First-principles data

With r2SCAN+rVV10, we obtain for the (110) surface of Ba2YNbO6 (Fm-3m) (12.0 Å film) an E_surf of 1.58 J/m^2.
Calculations on a 2D sheet of Al3In3Se4S2 with PET-OMAD-S (machine-learned potential) yield a formation energy per atom of -0.61 eV/atom.
With PBEsol, we obtain for Nb substituting for Zr in HfZr2AlC4 (Pmmm) (12.5% Nb) a D(E) averaged from about 0.4 eV below to about 0.4 eV above E_F of 0.327 states/eV per atom.
Calculations on monoclinic Ba2Ca2LiMg3Zn4 (Pm, no. 6) with PBE yield a density of 3.656 g/cm³, a mean nearest-neighbour distance of 3.064 angstrom, a cell length a of 6.018 angstrom, a b lattice parameter of 9.719 angstrom, a c-axis lattice parameter of 6.158 angstrom and a cell angle beta (conventional cell) of 118.6 deg.
Calculations on orthorhombic CdHg2Zn2Te5 (Imm2, no. 44) with PET-OMat-S (machine-learned potential) yield a formation energy per atom of -0.33 eV/atom.
Calculations on neutral copper at an interstitial site (Cu_{i}) in trigonal Pb3SSeTe (P3m1, no. 156) (24-atom supercell, referenced to the pure elements) with PET-OMat-S (machine-learned potential) yield a defect formation energy of 0.82 eV.
Calculations on Sb substituting for Te (site 4 of 4) in Mo3ReTe8 (Pmm2) (3.12% Sb) with r2SCAN+rVV10 yield a D(E) averaged from about 0.4 eV below to about 0.4 eV above E_F of 0.258 states/eV per atom.
Calculations on the (110) face of tetragonal YSc4N5 (I4/m, no. 87) (thickness t = 5.1 Å) with LAK yield a conduction band minimum below the vacuum level of 2.47 eV.
Calculations on the (100) surface of Ga2Al3P3As2 (Imm2) (4.0 Å film) with PBE yield an ionisation energy of 5.69 eV.
Calculations on the (11-20) face of trigonal MoSi3C4 (P3m1, no. 156) (thickness t = 4.7 Å) with WC (remark: doubtful: it includes the strain energy of another functional's geometry) yield an E_surf of 2.60 J/m^2.
Measurements on NiSi2 (Fm-3m) find a formation enthalpy of -92.9 kJ/mol (298 K). With PBEsol, we obtain for trigonal nickel disilicide (NiSi2) (P-3m1, no. 164) a formation energy per atom of -0.23 eV/atom.
With PBEsol, we obtain for the (110) surface of ScInN2 (P4/mmm) (11.5 Å film) (remark: doubtful: it includes the strain energy of another functional's geometry) an E_surf of 1.09 J/m^2.